DFT results

[derived from first-order quasi-harmonic phonons in HSE06 (with r2SCAN's k-mesh correction)] Al10 Ge1 Mg1 N12 in No. 111: thermoelastic relaxation strength at 300 K by HSE06 = 2.41 parts per thousand
[derived from first-order quasi-harmonic phonons in HSE06 (with r2SCAN's k-mesh correction)] Ca3GaAs3 in Pnma: thermoelastic relaxation strength at 300 K by HSE06 = 17.38 parts per thousand